Calculated properties

Hf3SiO8 in Immm, No. 71, under biaxial strain of -2.25% in the (100) plane, other dimensions fixed
functional: r2SCAN meta-GGA
harmonic mean of the directional hole effective masses: 1.635 m_e
energy relative to the unstrained structure: 20.24 meV atom⁻¹
average in-plane stress (tensile positive): -13.16 GPa

Ba2CuS3 in P-6, No. 174, at p = 3 GPa
functional: CHGNet 0.3.0 (machine-learned potential)
volume: 32.5 A^3/atom

CoAg2Al in P3m1
functional: DFT (PBEsol)
volume: 14.6 A^3/atom

Fe2CoNi2 in R-3m, No. 166, under biaxial strain of +1.5% in the (0001) plane
functional: DFT (PBEsol)
magnetization M: 1.59 μB per atom

MgLa2Ge2 in P4/mbm, No. 127, -1% strain applied along the [110] axis
functional: DFT (PBEsol)
theoretical energy gap: 0.00 eV

HfZrTi2Si4 in Pmm2
functional: MS2
remark: doubtful: it includes the strain energy of another functional's geometry
formation energy: -0.44 eV atom⁻¹

WHfO4 in Cmmm, No. 65
functional: DFT (PBE)
DOS within ~0.2 eV of EF: 0.749 states/eV per atom

Ba2ZnMoO6 in Fm-3m, -1.5% biaxial strain in the (001) plane
functional: DFT (PBEsol)
theoretical Eg^dir: 2.382 eV

Co4Al3Fe in Im-3m, No. 229
functional: SevenNet-0 (machine-learned potential)
volume: 11.8 A^3/atom

HfSnS4 in Pc
functional: SevenNet-l3i5 (machine-learned potential)
volume: 20.9 A^3/atom

Co3Cu3Sn2 in Pmm2, No. 25
functional: DFT (PBE)
DOS within ~0.2 eV of EF: 0.923 states/eV per atom
spin polarization P close to the Fermi level: -49.45 %
largest atomic spin magnetic moment: 1.137 μ_B

SnPb5C4Ge2 in P3m1, No. 156
functional: optB86b-vdW
volume: 22.2 A^3/atom